1. gaseous Fe(dmbd)(CO)3, name: tricarbonyl(2,3-dimethylbutadiene)iron: ωB97X-D3(BJ) Hirshfeld charge on Fe 0.00 e, Hirshfeld charge on the 2,3-dimethylbutadiene ligand 0.00 e, lowest net charge of one carbonyl ligand from Hirshfeld population analysis -0.01 e, max. signed Hirshfeld charge on one CO ligand 0.00 e
2. amorphous oxide with a metal composition of In:Ga:Zn = 2:3:1, Ga atom (bonded to 5 O; 3.92 Å from the defect) at an O vacancy (charge 0; the missing O was bonded to 2 Ga and 1 Zn; nearest metals Ga at 1.6 Å, Ga at 1.7 Å, Zn at 2.7 Å, Ga at 3.4 Å and Zn at 3.5 Å): HSE06 on r2SCAN geometries (remark: such values missed their lab check; a learned potential made the glass) ⁷¹Ga quadrupolar coupling constant C_Q -9.6 MHz
3. cubic NiAl (Pm-3m), vacancy-mediated migration of Be, on Al's site, paired with a vacancy of Al: r²SCAN (remark: not checked against measurements; an upper bound; activation energies built on it missed their lab check) migration energy for three-dimensional diffusion 2.12 eV, energy of the highest solute–vacancy exchange transition state above the lowest-energy solute–vacancy pair 1.84 eV
4. transition state in the aqueous cleavage of the Si-O bond of SiH(CH3)2-OSiH3 (a cluster model of a silylated oxide or low-k film) by H3PO4, 3 further explicit waters, etchant at 1 mol/L, direct path with no adduct; at this point: Si-O forms, Si-O breaks and 2 H transfers: ωB97M-V/SMD//B3LYP-D4 Wiberg bond index (WBI) for the Si-O bond to the departing group 0.43, IAO atomic charge at the Si centre 1.33 e, IAO atomic charge on the departing O atom -0.93 e, Si-O Wiberg bond order (forming bond) 0.31
5. ZnO, Rh replacing Zn (Rh_Zn), charge 0, spin 3/2, about C3v symmetry, nucleus: O with 4 Zn at 1.96 to 1.98 Å, 5.01 Å from the atom with the most spin, mean of 6 alike: r2SCAN on HSE06 geometries (remark: the sign means little, as η is near 1) nuclear quadrupole coupling constant of ¹⁷O 0.17 MHz
6. amorphous In-Zn mixed oxide with a molar In-to-Zn ratio of 2:1, In atom (neighbours O at 2.12, 2.13, 2.15 and 2.18 Å; H at 1.79 Å; nearest metal Zn at 3.09 Å; 1.79 Å from the defect) at an O vacancy holding one H (charge +1; as H on metal; the missing O was bonded to 2 In and 1 Zn; nearest metals Zn at 1.8 Å, In at 2.1 Å, In at 2.6 Å, In at 3.7 Å and Zn at 3.8 Å): r²SCAN (remark: such values missed their lab check, which had only other elements; a learned potential made the glass; includes a lasting rearrangement of the glass) ¹¹⁵In quadrupolar coupling constant C_Q 217 MHz, η (EFG) 0.84
7. gas-phase ion-pair formation e⁻ + CrO2Et2 → CrO2Et⁻ (rearranged) + C2H5⁺ + e⁻: PBE0-D3(BJ)//ωB97X-D3(BJ) (remark: not checked against measurements; the double hybrid and the other functionals disagree) reaction threshold energy from thermochemistry at 0 K 7.55 eV
8. fluorine interstitial defect in amorphous In-Ga-Zn oxide of metal composition In:Ga:Zn = 2:1:2, mean over sites: HSE06 + transition-state theory with r2SCAN prefactors (remark: a learned potential made the glass; not checked against measurements; a lower hop is often missed; one hop doesn't show how mobile it is) log10 of the F jump frequency per second via the lowest-barrier path, q = -1, at 100 °C 2.6, log10 of the F jump frequency per second via the lowest-barrier path, q = -1, at 250 °C 5.6, log10 of the F jump frequency per second via the lowest-barrier path, q = -1, at 400 °C 7.3
9. additional Cl atom in a-W2N, in one cell, at the highest saddle of the easiest endless path, with nearby atoms W 2.38, W 2.39, W 2.46, N 2.54, N 2.58, N 2.63, W 2.84, W 2.89, W 2.97 Å away, without zero-point energy: RPBE on rescaled r2SCAN geometries (remark: not checked against measurements; the glass itself settled at a site, which makes this unsure; a cell of the glass isn't fully settled; the settled glass's own saddles weren't calculated, which makes the barrier unsure; a most stable site has a host atom moved to another place, and a lower one may have been missed; an unconverged hop may be higher; for H in metallic glasses such barriers are mostly above the measured ones; a learned potential made the glass) activation barrier for diffusion 4.16 eV
10. bare, unpassivated (101) surface of the anatase polymorph of TiO2, Mo atom (bonded to 6 F, and to O of the surface) of intact adsorbed MoF6, coverage 0.86 per nm²: HSE06 ΔSCF on r2SCAN+rVV10 geometries (remark: its lab check passed, but had no case like this; its calibration, in a metal, may not carry over; at best metastable, as a reacted form is lower; less sure, as electrons probably drifted into a level that the hole pulls down; functionals disagree widely; less sure for a transition metal in a compound) Mo 3d5/2 BE (vs. E_vac of the adsorbate-free surface, one-point calibration to experiment) 241.61 eV
11. wet chemical oxidation of the Ge-Si bond in SiGe (cluster model Ge(SiH3)2(OH)-SiH3) by aqueous H2O2, 3 further explicit waters, etchant at 1 mol/L, multistep oxidation: ωB97M-V/C-PCM//B3LYP-D4 (remark: this method missed its lab check; no saddle was found, so a constrained structure stands in for it) free energy of the third transition state (Ge-Si bond breaking) with respect to the isolated reactants at 25 °C 53.2 kJ mol⁻¹
12. hexagonal HfB2 (P6/mmm), Si replacing Hf (Si_Hf), rich limits set by the pure elements or spontaneous vacancies, ignoring other compounds: RPBE on r2SCAN geometries (remark: not checked against measurements; may not be converged with the cell's size) dissolution energy of Si from bulk Si (Hf-rich) 5.91 eV, dissolution energy of Si from bulk Si (B-rich) 2.98 eV
13. amorphous SiBCN (hydrogen content 8 at.%, cell composition Si28B24N54C8H10), reaction B-C + CH3OH → B-OCH3 + H-C of one molecule with one B-C bond, at one 1.42 Å bond picked for a low product, with the attacked B bonded to 1 N and 1 C, and the leaving C to 1 B and 2 Si at angles of 117° and 125° to the bond: r2SCAN+rVV10 (remark: this method missed its lab check on reaction energies; the glass is a bond-switching model; this glass's gap and easiest reactions may be those of defects; the molecule splits at another bond first; the attacked bond doesn't fully break) ΔEr with respect to the isolated gas molecule and the empty glass host (exothermic if < 0) -2.27 eV
14. clean rutile SnO2(110), ordered monolayer of the phosphonic acid C2H7O3P (R-PO(OH)2 → RPO3H* + H*, R = ethyl, H* on a surface anion), 4.66 molecules per nm², 2 per cell: r2SCAN+rVV10 on rev-vdW-DF2 geometries (remark: not checked against measurements; sensitive to the slab's thickness; not every molecule is bonded to the surface) energy of reaction per attached molecule starting from the unfunctionalised substrate and the gas (negative if downhill) -2.98 eV
15. Rh interstitial in a-Si4O5N2, charge -1, Fermi level at mid-gap, mean over cells' lowest sites: DD-PBE0 on r2SCAN geometries (remark: not checked against measurements; a learned potential made the glass) E_sol (ref. free Rh atom) -1.75 eV
16. tetragonal HfSiO4 (I4_1/amd), Y replacing Hf next to the H interstitial (Y_Hf–H_i), charge -1, spin 1/2, about C1 symmetry, nucleus: O with 1 Si at 1.64 Å and 2 Hf at 2.12 to 2.28 Å, 2.02 Å from the atom with the most spin: DD-PBE0 on HSE06 geometries (remark: this charge is never the stable one) isotropic part of the ¹⁷O hyperfine tensor -37.7 MHz, anisotropic part b of the ¹⁷O hyperfine interaction (A∥ = a_iso + 2b) -13.5 MHz, nuclear quadrupole coupling constant of ¹⁷O -2.74 MHz, N↑ − N↓ in the atom's Voronoi cell 0.074 electrons